Compound & Symmetry & Case & Functional & Remark & Result \\
\hline
5-layer stack of InSe in AbbA BccB CaaC AbbA CaaC stacking & - & stacking notation starts at the bottom, capitals mark anions & optB86b-vdW & not checked against measurements & calculated electronic band gap 0.59 eV \\
rutile SnO$_{2}$ & P4$_{2}$/mnm & Zn-for-Sn substitution, charge +2, spin 2, about C2v symmetry, nucleus: Sn with 6 O at 2.06 to 2.10 Å, 4.24 Å from the atom with the most spin, mean of 4 alike & r2SCAN on HSE06 geometries & a lower, rearranged state exists; the isotropic part lacks core polarization & Fermi contact term of the ¹¹⁹Sn hyperfine interaction 10.8 MHz; anisotropic ¹¹⁹Sn hyperfine coupling constant b (A∥ = a + 2b) -0.27 MHz \\
Cl/Rh(100) with 7.0 Cl atoms nm⁻² adsorbed on the originally clean surface & - & A = 1.15 nm² per surface cell & rev-vdW-DF2//r2SCAN+rVV10 & r2SCAN+rVV10 missed its lab check on level shifts; r2SCAN+rVV10's magnetism here may be an artefact & work function (WF) 4.89 eV; change in surface work function compared with the surface before modification -0.48 eV \\
surface-hydroxylated bixbyite-structured In$_{2}$O$_{3}$(111) bearing 3.4 bridge-bonded OH per nm² & - & O atom (in C5H7O2; bonded to C, and to In of the surface; one of 2 alike) of reacted acetylacetone (enol) (split into C5H7O2 (on In) and H (on O)), θ = 0.56 nm⁻² & r2SCAN+rVV10 & other products may be lower & oxygen–carbon bond length 1.28 Å; bond length between adsorbate O and surface In 2.24 Å; vertical position with respect to the top non-H surface atom prior to adsorption 0.9 Å \\
the gas-phase protolysis RhCl3 + CH3SH → Rh(CH3S)Cl2 + HCl & - & - & r2SCAN-D4//ωB97X-D3(BJ) & the same calculation in ωB97M-V missed its lab check on activation energies; a ground state's spin is unsure & H(TS) − H(separated reactants) at 298 K on the triplet (S = 1) surface -93.1 kJ mol⁻¹ \\
reaction HfCp2* → Hf(Cp)* + (Cp)* on Hf/N-terminated HfN(100) & - & - & r2SCAN+rVV10//rev-vdW-DF2 & this method puts whole depositions too far uphill & reaction energy E$_{rxn}$, non-interacting separate adsorbates 0.14 eV \\
Ta & Im$\bar{3}$m & Ca dissolved & r²SCAN & this method missed its lab check on differences between solutes; may not be converged with the cell's size; this route is in doubt & equilibrium activation enthalpy of vacancy-assisted diffusion, with its most stable site as the zero of energy 3.09 eV \\
amorphous CaMgSi2O6 & - & reaction Si-O + NH3 → Si-NH2 + H-O of one molecule with one Si-O bond, at one 1.62 Å bond picked for a low transition state, with the attacked Si bonded to 4 O, and the leaving O to 1 Si, 2 Mg and 1 Ca at angles of 77°, 96° and 147° to the bond & PBE0-D3(BJ) on r2SCAN+rVV10 geometries & the same calculation in r2SCAN+rVV10 missed its lab check on reaction energies; a learned potential made the glass; other bonds change too; the search is unsure in glasses with a metal; the attacked bond doesn't fully break & net reaction energy E$_{rxn}$ (reference: molecule in vacuum and empty glass matrix, negative values favorable) 0.64 eV \\
clean (10$\bar{1}$0) surface of AlN & - & surface Al atom (bonded to 3 N, and to N of the adsorbate; level with the adsorbate-free surface's top heavy atom) beside reacted SiH3(NiPr2) (split into C6H16NSi (on Al and N) and H (on Al)), θ = 1.08 nm⁻² & HSE06 ΔSCF on r2SCAN+rVV10 geometries & its lab check passed, but had no case like this; its calibration, in a metal, may not carry over; other products may be lower & Al 2p3/2 binding energy (referenced to the vacuum level of the adsorbate-free surface, calibrated to one measured line) 77.80 eV \\
ordered inverse spinel Zn$_{2}$SnO$_{4}$ & P4$_{1}$22 & Ag at an interstitial site & r²SCAN & the guest may have taken a host atom's site; this charge state isn't settled & Bader charge of the Ag atom in charge state +3 1.18 e \\
interface-adjacent O vacancy for o-HfO$_{2}$(100) on a-Al$_{2}$O$_{3}$ & - & depth 2.8 Å in o-HfO$_{2}$ (from interface 2), 4-fold Hf-coordinated site & HSE & one site in one model; a metastable level; this method missed its lab check & (+1/0) charge transition level above the VBM of orthorhombic HfO$_{2}$ 3.71 eV; adiabatic (+1/0) trap level below the orthorhombic HfO$_{2}$ conduction band 2.32 eV; +1/0 trap level above the valence band edge of amorphous Al$_{2}$O$_{3}$ 3.18 eV; conduction band minimum of amorphous Al$_{2}$O$_{3}$ minus the (+1/0) charge transition level 2.25 eV \\
aqueous cleavage of the Si-Si bond of SiH(OSiH3)(SiH3)-SiH3 (a cluster model of silicon's native oxide) by acid hydrolysis with H3O⁺ & - & 3 extra explicit H2O, [etchant] = 1 M, direct route, no adduct & ωB97M-V/C-PCM//B3LYP-D4 & this method missed its lab check; the change with temperature is unreliable; probably too high, as the hydronium must stay beside the bond & log10 of the Eyring rate constant per bond (s⁻¹) at 80 °C and 1 M etchant -14.9; log10 of the Eyring rate constant per bond (s⁻¹) at 160 °C and 1 M etchant -11.7 \\
Sc/V co-doped tetragonal HfO$_{2}$ (P42/nmc) with 3.12% Sc and 3.12% V on the cation sites & - & cell and ions relaxed to zero stress, single Hf$_{30}$ScVO$_{64}$ SQS cell & r2SCAN+rVV10 & - & effective coordination number of Sc 6.4; mean Sc bond length 2.160 Å; effective coordination number of Hf 6.5; mean Hf bond length 2.131 Å; effective coordination number of V 4.0; mean V bond length 1.740 Å \\
gaseous InH3(NH3) & - & name: amminetrihydridoindium & binary-encounter-Bethe (BEB) theory on G0W0 levels//ωB97X-D3(BJ) & not checked against measurements & total ionization cross section at an incident electron energy of 10 eV 0.0733 Å²; total ionization cross section at an incident electron energy of 12 eV 0.834 Å²; total ionization cross section at an incident electron energy of 15 eV 2.10 Å²; total ionization cross section at an incident electron energy of 20 eV 3.99 Å²; total ionization cross section at an incident electron energy of 30 eV 6.64 Å²; total ionization cross section at an incident electron energy of 50 eV 8.79 Å² \\
OH-terminated amorphous SiO$_{2}$ (4.1 OH nm⁻²) & - & band of the antisymmetric C-H stretch of CH3 bonded to O (6 modes per cell) at the reacting site before the step O-H* + O-Hf(OMe)3* → (O)2Hf(OMe)2* + MeOH (earlier: Hf(OMe)4 monomer binds at O-H and loses OMe as MeOH), A$_{cell}$ = 1.5 nm² & rev-vdW-DF2 & one small patch, and a learned potential made the glass & average bond length for the stretching mode 1.104 Å \\
GaSb & - & S-for-Sb substitution, energetically preferred configuration in each charge state & r²SCAN & not checked against measurements & triply degenerate eigenvalue of the elastic dipole tensor (q = +1, E$_{F}$ = E$_{v}$, > 0 for dilatation of the crystal) -3.9 eV \\
MoN & Pnma & Ga at an interstitial site & RPBE on r2SCAN geometries & not checked against measurements; the perfect host can distort, which makes this less sure; it pushes an atom of N off its site & heat of solution of Ga from bulk gallium 7.01 eV \\
an O vacancy with added F near the interface of SiO2 on the polar faces of GaN & - & 1.4 Å into the amorphous SiO2 from interface 2, the N face, (000-1), of GaN against SiO2 & r²SCAN & one site in one model; includes a wider rearrangement of the stack; not checked against measurements & fluorine binding energy relative to the interstitial 4.2 Å inside amorphous SiO$_{2}$, with the Fermi level at the GaN valence band maximum (positive if bound) 1.68 eV; E$_{b}$,F (positive if bound) w.r.t. interstitial F 4.2 Å into amorphous SiO$_{2}$ at E$_{F}$ = GaN mid-gap 1.68 eV \\
β-Si$_{3}$N$_{4}$(0001) with NH$_{2}$ and NH coverages of 6.0 and 6.0 nm⁻² & - & band of the free N-H stretch of hydrogen-bonded NH2 bonded to Si (one mode per cell) at the reacting site after the step N-HfCl2(NH2)* + NH3 → N-HfCl(NH2)2* + HCl (earlier: HfCl4 binds at N-H and loses Cl as HCl, then NH3 replaces the grafted group's Cl with NH2, releasing HCl), A$_{cell}$ = 1.5 nm² & rev-vdW-DF2 & not checked against measurements; the product may have lower forms & infrared intensity per cell for polarization perpendicular to the surface 0.9 km/mol \\
gas-phase dissociative ionization e⁻ + MnMe(CO)3 → Mn(CO)3⁺ + CH3 + 2 e⁻ & - & - & CCSD(T)//ωB97X-D3(BJ) & not checked against measurements; some of this molecule's thresholds have a large triples correction; a ground state's spin is unsure & thermochemical onset at 0 K 9.08 eV \\
C & Fd$\bar{3}$m & As interstitial migration, path: the lowest for long-range travel, charge -1 & r²SCAN & a change of spin could lower the barrier; a rival form or path lies close; this method missed its lab check & migration energy E$_{m}$ at ΔV/V$_{0}$ = -1.5% (hydrostatic) 8.161 eV; migration energy E$_{m}$ at ΔV/V$_{0}$ = +1.5% (hydrostatic) 7.990 eV; activation energy for migration in the most favorable orientation, (001) biaxial strain of -2% 8.017 eV; activation energy for migration in the most favorable orientation, (001) biaxial strain of +2% 7.553 eV; minimum hopping barrier among orientations at ε = -1% under uniaxial stress σ ∥ [110] 8.063 eV; minimum hopping barrier among orientations at ε = +1% under uniaxial stress σ ∥ [110] 7.863 eV \\
clean Si$_{0.5}$Ge$_{0.5}$(100)-p(2×2) with buckled dimers & - & Cl atom (bonded to Si, and to Si of the surface) of intact adsorbed Si2Cl6, θ = 0.82 nm⁻² & PBEsol ΔSCF on r2SCAN+rVV10 geometries & its lab check passed, but had no case like this; one random arrangement of the alloy; at best metastable, as a reacted form is lower & Cl 2p3/2 binding energy (referenced to the vacuum level of the adsorbate-free surface, calibrated to one measured line) 204.58 eV \\
hydrated F⁻ and NH$_{4}$⁺ cleaving the Ge-Ge bond of GeH(OH)$_{2}$-GeH$_{3}$, a cluster model of Ge & - & 3 extra explicit H2O, [preassociated etchant] = 1 M, direct route, no adduct & B3LYP-D4/C-PCM & this method missed its lab check; ωB97M-V's barriers for Ge and SiGe are far above those from measured etch rates & Gibbs energy change at 25 °C on going from the structure at the foot of the ωB97M-V barrier to the one at its top 130.2 kJ mol⁻¹ \\
S grain boundary diffusion along the Σ9 (221)[1$\bar{1}$0] symmetric tilt boundary in fcc Ir & - & - & GGA-PBEsol & the same calculation in r2SCAN missed its lab check & segregation energy relative to the most stable site in bulk Ir (negative = favourable) -1.48 eV \\